Calculated properties

* Sr$_{2}$SnH$_{8}$ (C2/m), (001) in-plane biaxial strain of -1%: DFT (r2SCAN) energy relative to the unstrained cell 0.785 meV/atom, mean in-plane stress, positive in tension -0.674 GPa
* CdHg$_{3}$STe$_{3}$ (Amm2), (001) in-plane biaxial strain of -1%: optPBE-vdW energy relative to the unstrained cell 0.716 meV/atom, mean in-plane stress, positive in tension -0.315 GPa
* Pt$_{6}$GaGe (I$\bar{4}$2m), +1.6% biaxial (001) strain at constant perpendicular cell length: PET-OMat-S (machine-learned potential) energy relative to the unstrained cell 10.26 meV/atom, mean in-plane stress, positive in tension 6.312 GPa
* Rb4MoS4 (P-43m), +1.2% shear strain between [110] and [001]: SevenNet-l3i5 (machine-learned potential) energy relative to the unstrained cell 0.058 meV/atom, shear stress 0.046 GPa
* WTeO$_{6}$ (Cmmm), (100) in-plane biaxial strain of -1.6%: DFT (r2SCAN) energy relative to the unstrained cell 12.54 meV/atom, mean in-plane stress, positive in tension -8.575 GPa
* CdHfF$_{6}$ (P4/mmm), (001) in-plane biaxial strain of -0.75%: DFT-PBEsol energy relative to the unstrained cell 1.934 meV/atom, mean in-plane stress, positive in tension -1.772 GPa
* CdHg3Te4 (Pmn21), -2.25% biaxial strain in the (001) plane: DFT (r2SCAN) energy relative to the unstrained cell 8.668 meV/atom, mean in-plane stress, positive in tension -1.722 GPa
* Y$_{4}$AuZn (P4/mmm), (001) in-plane biaxial strain of +2.4%: MACE-MPA-0 (machine-learned potential) energy relative to the unstrained cell 6.998 meV/atom, mean in-plane stress, positive in tension 1.702 GPa
* Mg2Ag3PdAl4 (P1), +2.4% uniaxial strain along [100]: PET-MAD-S 1.6 (machine-learned potential) (remark: doubtful) energy relative to the unstrained cell 3.045 meV/atom, uniaxial stress, positive in tension 2.321 GPa
* Fr$_{2}$ZnCdAs$_{2}$ (P$\bar{6}$m2), (0001) in-plane biaxial strain of +1.5%: hybrid DFT (HSE06) energy relative to the unstrained cell 4.535 meV/atom, mean in-plane stress, positive in tension 1.333 GPa
* ZnMn$_{2}$CrO$_{6}$ (R3), (0001) in-plane biaxial strain of +1.5%: CHGNet 0.3.0 (machine-learned potential) energy relative to the unstrained cell 3.057 meV/atom, mean in-plane stress, positive in tension 3.199 GPa
* Fe$_{2}$CoAl$_{2}$Ga$_{2}$ (Fmmm), (001) in-plane biaxial strain of -3%: PET-OMAD-S (machine-learned potential) energy relative to the unstrained cell 29.38 meV/atom, mean in-plane stress, positive in tension -12.98 GPa
* beta-cristobalite SiO2 (I-42d), -1.2% biaxial strain in the (100) plane: BKS (force field) (remark: doubtful) energy relative to the unstrained cell 1.331 meV/atom, mean in-plane stress, positive in tension -0.903 GPa
* Nb3MoRu2 (P4/mmm), +0.75% uniaxial strain along [001]: DFT (r2SCAN) energy relative to the unstrained cell 0.644 meV/atom, uniaxial stress, positive in tension 2.218 GPa
* RuCo6Ag3 (P3m1), +3.6% uniaxial strain along [1-100]: MACE-MPA-0 (machine-learned potential) energy relative to the unstrained cell 10.61 meV/atom, uniaxial stress, positive in tension 6.768 GPa
* C$_{8}$H$_{8}$O$_{2}$Te$_{2}$ (P$\bar{1}$), (001) in-plane biaxial strain of -1%: r²SCAN+D3(BJ)-ATM energy relative to the unstrained cell 0.212 meV/atom, mean in-plane stress, positive in tension -0.274 GPa
* HfZrO$_{4}$ (I4$_{1}$/a), (001) in-plane biaxial strain of -1%: DFT (r2SCAN) energy relative to the unstrained cell 4.599 meV/atom, mean in-plane stress, positive in tension -6.244 GPa
* B2 IrAl (Pm-3m), +1.5% uniaxial strain along [001]: MS2 energy relative to the unstrained cell 2.183 meV/atom, uniaxial stress, positive in tension 2.030 GPa
* Sr$_{2}$FeIr$_{4}$Ge$_{3}$ (P$\bar{4}$m2), -0.75% [110] uniaxial strain: PET-OMat-S (machine-learned potential) energy relative to the unstrained cell 0.446 meV/atom, uniaxial stress, positive in tension -1.016 GPa
* Pb$_{4}$Sn$_{3}$S$_{6}$Se (Cm), +2% [010] uniaxial strain: SG4 energy relative to the unstrained cell 1.777 meV/atom, uniaxial stress, positive in tension 1.159 GPa
* Zr$_{3}$Ni$_{4}$Ge$_{4}$ (Immm), (001) in-plane biaxial strain of +2.4%: SevenNet-l3i5 (machine-learned potential) energy relative to the unstrained cell 14.00 meV/atom, mean in-plane stress, positive in tension 5.873 GPa
* Al$_{6}$C$_{3}$N$_{2}$ (R$\bar{3}$m), +1% [1$\bar{1}$00] uniaxial strain: MACE-MPA-0 (machine-learned potential) energy relative to the unstrained cell 0.944 meV/atom, uniaxial stress, positive in tension 2.614 GPa
* hexagonal BN, (0001) in-plane biaxial strain of -3%: GFN1-xTB (tight binding) energy relative to the unstrained cell 61.32 meV/atom, mean in-plane stress, positive in tension -38.22 GPa
* cooperite (PtS), (001) in-plane biaxial strain of -1.5%: PET-OMAD-S (machine-learned potential) energy relative to the unstrained cell 3.507 meV/atom, mean in-plane stress, positive in tension -2.010 GPa
* Sr3Ca3HfO8 (C2/m), +2% uniaxial strain along [001], other dimensions held: DFT (r2SCAN) energy relative to the unstrained cell 3.165 meV/atom, uniaxial stress, positive in tension 3.406 GPa
* Cd$_{3}$Hg$_{2}$ZnTe$_{6}$ (P3m1), (0001) in-plane biaxial strain of +0.8%: DFT (r2SCAN) energy relative to the unstrained cell 0.883 meV/atom, mean in-plane stress, positive in tension 0.592 GPa
* B2 RuAl (Pm-3m), -1.6% biaxial strain in the (110) plane: MACE-MPA-0 (machine-learned potential) energy relative to the unstrained cell 9.211 meV/atom, mean in-plane stress, positive in tension -7.036 GPa
* Ba$_{6}$Zn$_{2}$HgIn$_{3}$ (Immm), +2.25% shear, axes [010] and [100]: MACE-MPA-0 (machine-learned potential) energy relative to the unstrained cell 1.210 meV/atom, shear stress 0.462 GPa
* HfTi$_{2}$Te$_{6}$ (P$\bar{3}$1m), (0001) in-plane biaxial strain of +2.4%: r²SCAN+D3(BJ) energy relative to the unstrained cell 9.648 meV/atom, mean in-plane stress, positive in tension 2.263 GPa
* YRuIr (Imma), (001) in-plane biaxial strain of -3.6%: PET-MAD-S 1.6 (machine-learned potential) energy relative to the unstrained cell 32.47 meV/atom, mean in-plane stress, positive in tension -8.928 GPa
* Mo$_{3}$S$_{2}$Se$_{4}$ (Cm), (001) in-plane biaxial strain of +1.5%: PET-OMat-S+D3(BJ) (machine-learned potential) energy relative to the unstrained cell 3.158 meV/atom, mean in-plane stress, positive in tension 1.711 GPa
* Li$_{2}$ZnTi$_{3}$O$_{8}$ (P2$_{1}$3), (001) in-plane biaxial strain of -1.6%: DFT-PBEsol energy relative to the unstrained cell 2.965 meV/atom, mean in-plane stress, positive in tension -2.956 GPa